First-principles data

Within PET-MAD-S 1.6 (machine-learned potential), a neutral magnesium vacancy defect (Vac_Mg) in CuSc2Mg2 (I4/mmm) (25-atom cell, from the pure elements) is found to have a formation energy of 1.29 eV. A neutral molybdenum vacancy defect (Vac_Mo) (15-fold site) in Fe3Mo4 (Cmmm) (42-atom cell, Fe-rich) was studied in PET-OMat-S (machine-learned potential), where its formation energy equals 3.09 eV. Within DFT (r2SCAN), a neutral mercury vacancy defect (Vac_Hg) (site 1 of 4) in Hg4CdMg2Te7 (Cm) (42-atom cell, from the pure elements) is found to have a formation energy of 1.80 eV. Within DFT (LDA), a neutral Ga vacancy (site 3 of 3) in Ga5AlP2Sb4 (P1) (24-atom cell, from the pure elements) (remark: doubtful: it includes the strain energy of another functional's geometry) is found to have a formation energy of 2.60 eV. A neutral silver interstitial (Ag_i) in Zn5Ag7Sr (C2) (26-atom cell, from the pure elements) was studied in r2SCAN+SOC (remark: doubtful: it includes the strain energy of another functional's geometry), where its formation energy equals 1.68 eV. Within r2SCAN-L, a neutral Nb-on-Sc antisite in Sc3NbO (Pm-3m) (40-atom cell, from the pure elements) (remark: doubtful: it includes the strain energy of another functional's geometry) is found to have a formation energy of 0.24 eV. Within DFT (r2SCAN), a neutral selenium vacancy defect (Vac_Se) (site 1 of 2) in Zn4SSe2Te (I-4) (32-atom cell, from the pure elements) is found to have a formation energy of 4.10 eV. Within AM05, a neutral S-on-Se antisite (6-fold site) in Cu2HfSSe2 (P-1) (24-atom cell, from the pure elements) (remark: doubtful: it includes the strain energy of another functional's geometry) is found to have a formation energy of 0.05 eV. Within BEEF-vdW, a neutral chromium vacancy defect (Vac_Cr) in Cr2CaB6 (Immm) (27-atom cell, from the pure elements) (remark: doubtful: it includes the strain energy of another functional's geometry) is found to have a formation energy of 2.99 eV. Within DFT-PBEsol, a neutral O vacancy in SrGa2O4 (I-42d) (28-atom cell, from the pure elements) is found to have a formation energy of 4.38 eV. A neutral tellurium interstitial (Te_i) in Pt5S4Se3Te3 (P3m1) (45-atom cell, from the pure elements) was studied in mBEEF (remark: doubtful: it includes the strain energy of another functional's geometry), where its formation energy equals 2.00 eV. Within DFT-PBEsol, a neutral selenium vacancy defect (Vac_Se) (site 1 of 2) in a sheet of ReSeTe (36-atom cell, from the pure elements) is found to have a formation energy of 3.48 eV.